Simulation summary

* CsCo2As2 (I4/mmm), Ni_Co defect, 1-in-10 replacement: PBEsol substitution energy 0.26 eV
* LiSc2Ga2 (P4/mbm), Hf_Sc defect, 1-in-12 replacement: PBE substitution energy 0.33 eV
* HfZrMo4 (F-43m), W substituting for Hf, 1 in 4: PET-OMat-S (machine-learned potential) substitution energy 1.45 eV
* Hf4Co7Ge6 (Im-3m), Al_Co defect (6-fold site), 1-in-14 replacement: SevenNet-0 (machine-learned potential) substitution energy -0.03 eV
* Ti3Co3GeSi2 (P-6), Ga_Si defect (next to 3 Co and 6 Ti), 1-in-6 replacement: PBEsol substitution energy 1.28 eV
* Hf3S5Se (P3m1), P substituting for S (site 1 of 5), 1 in 20: PBE (remark: doubtful: it includes the strain energy of another functional's geometry) substitution energy 2.35 eV
* PdTiMoS6 (Cm), Se_S defect (site 1 of 6), 1-in-30 replacement: PET-OMAD-S (machine-learned potential) (remark: doubtful: it includes the strain energy of another functional's geometry) substitution energy 0.20 eV
* ZnTlGaO4 (R3m), Cl_O defect (next to 1 Ga), 1-in-16 replacement: SevenNet-l3i5 (machine-learned potential) substitution energy 2.09 eV
* SnGe4Si7 (P1), Sb substituting for Ge (site 1 of 4), 1 in 8: r2SCAN (remark: doubtful) substitution energy 1.01 eV
* HfTi3N4 (Cmmm), Bi_Ti defect (site 1 of 2), 1-in-12 replacement: r2SCAN+SOC (remark: doubtful: it includes the strain energy of another functional's geometry) substitution energy 9.30 eV
* TiMoS4 (R3m), As_S defect (site 2 of 4), 1-in-16 replacement: LDA (remark: doubtful: it includes the strain energy of another functional's geometry) substitution energy 2.35 eV
* C (Fd-3m), P substituting for C, 1 in 54: LDA (remark: doubtful: it includes the strain energy of another functional's geometry) substitution energy 6.37 eV
* Ta2NbSi6 (C222), V substituting for Nb, 1 in 4: PBEsol (remark: doubtful: it includes the strain energy of another functional's geometry) substitution energy 0.40 eV
* Hf2Zr2CN3 (R-3m), B_N defect (next to 3 Hf and 3 Zr), 1-in-12 replacement: MACE-MPA-0 (machine-learned potential) substitution energy 2.29 eV
* Zr4WC5 (R-3m), Hf_Zr defect (site 1 of 2), 1-in-16 replacement: r2SCAN (remark: doubtful: it includes the strain energy of another functional's geometry) substitution energy -0.12 eV
* Al2O3 (R3m), Zn substituting for Al (6-fold site), 1 in 14: WC (remark: doubtful: it includes the strain energy of another functional's geometry) substitution energy 5.04 eV